Crystal; Space group; System; Method; Calculated Eg^dir [eV]; measured
EuMg2Sb2; P-3m1, No. 164; -; B3LYP; 2.35; -
α-Bi2Te3; -; -; HSEsol; 0.74; smallest direct gap = 0.18 eV
BaAg2SnS4; I222; -; B3LYP; 2.61; -
Ba2O15P5Rb; Pc, No. 7; geometry optimized with r2SCAN; TASK; 8.11; -